DFT results

1T-HfTe2 in P-3m1, Sn substituting for Hf, 1 in 9 | r²SCAN+D3(BJ) | density of states within about 0.4 eV of the Fermi level 0.228 states/eV per atom
IrNi3 in #123, (110) surface plane, slab thickness = 11.0 Å | HISS | computed band gap 0.00 eV
Ba2Cu2Cd2S5 in #12, (100) surface plane, slab thickness = 19.9 Å | r²SCAN | ionization energy 3.70 eV
ScInGe2O7 in #5, scandium-site zirconium (Zr_Sc), sublattice concentration 1/4 | SOGGA (remark: doubtful: it includes the strain energy of another functional's geometry) | substitution energy 1.27 eV
IrAgCu6 in #123, silver-site cadmium (Cd_Ag), sublattice concentration 1/4 | GGA-PBEsol | density of states within about 0.4 eV of the Fermi level 0.584 states/eV per atom
Ca4Al6O13 in I-43m, H substituting for O (3-fold site), 1 in 26 | DFT-LDA (remark: doubtful) | net spin moment of the cell 0.209 μB | largest spin moment on one atom 0.029 μB
Zr8Au in #139, (110) surface plane, slab thickness = 13.5 Å | GGA-PBEsol | work function 4.07 eV
NaAg2InCl6 in #146, indium-site cadmium (Cd_In), doped with 14.3% cadmium | r²SCAN | net spin moment of the cell 1 μB | largest spin moment on one atom 0.103 μB